Computed values

An As_O center in c-In2O3 (charge +2, spin 1/2, about C1 symmetry, nucleus: In with 5 O at 2.09 to 2.24 Å and 1 As at 2.76 Å, 2.76 Å from the atom with the most spin) was studied in DD-PBE0 on HSE06 geometries (remark: this charge is never the stable one), where its quadrupolar coupling constant CQ of ¹¹⁵In equals 226 MHz and its Voronoi spin population of the atom equals 0.042 electrons.